- gas-phase reaction Si(CH3)3(N(CH3)2) + Si(NH2)(OSiH3)3 → Si(CH3)3(NH2) + Si(OSiH3)3(N(CH3)2), second reactant: a molecular model of an amino group on oxide; surface modeled: silicon oxynitride: ωB97M-V//ωB97X-D3(BJ) (remark: not checked against measurements; part of the path wasn't followed, so the barrier may be higher) activation enthalpy at 298 K (from separated reactants, singlet path) 77.1 kJ/mol
- gas-phase reaction Ge(OEt)2 → Ge(OH)(OEt) + C2H4: r²SCAN-D4//PBE0-D3(BJ) (remark: not checked against measurements) activation enthalpy at 298 K (one step) 244.7 kJ/mol
- the gas-phase abstraction SiH2(CH3)2 + OH → SiH2(CH2)(CH3) + H2O: PBE0-D3(BJ)//ωB97X-D3(BJ) (remark: the same calculation in ωB97M-V missed its lab check on activation energies) activation enthalpy at 298 K (from separated reactants, doublet path) -10.9 kJ/mol
- gas-phase reaction HfCpCl3 + SiH3OH → Hf(OSiH3)CpCl2 + HCl, second reactant: a molecular model of a lone silanol, in its smallest model; surface modeled: silica: r²SCAN-D4//ωB97X-D3(BJ) (remark: not checked against measurements) activation enthalpy at 298 K (from separated reactants, singlet path) 0.9 kJ/mol
- gas-phase reaction Ag(OtBu) → Ag(OH) + Me2C=CH2: r²SCAN-D4//ωB97M-V (remark: not checked against measurements; the program warned about an electronic state) activation enthalpy at 298 K (one step) 183.5 kJ/mol
- the gas-phase insertion MoF6 + SiCl2 → Mo(SiCl2F)F5: PW6B95-D3(BJ)//ωB97X-D3(BJ) (remark: the same calculation in ωB97M-V missed its lab check on activation energies) activation enthalpy at 298 K (from separated reactants, singlet path) 29.8 kJ/mol
- the gas-phase ligand exchange SiF4 + SiH3N(CH3)2 → SiF3N(CH3)2 + SiH3F: PW6B95-D3(BJ)//ωB97X-D3(BJ) (remark: not checked against measurements) activation enthalpy at 298 K (from separated reactants, singlet path) 33.4 kJ/mol
- gas-phase protolysis Si(CH3)3(N(CH3)2) + HCOOH → Si(CH3)3(OCHO) + HN(CH3)2: r²SCAN-D4//ωB97X-D3(BJ) (remark: the same calculation in ωB97M-V missed its lab check on activation energies) activation enthalpy at 298 K (from separated reactants, singlet path) 2.3 kJ/mol